Calculated properties

DFT-HSE06 predicts that interstitial H near the interface of nitrided SiO2 on Si(110) (within amorphous SiO₂, 0.5 Å off interface 1, attached to 1 N in charge state q = +1, to 1 Si in charge state q = -1) (remark: one site in one model; shallow levels aren't counted) has a stable charge state throughout the Si band gap of 1 e.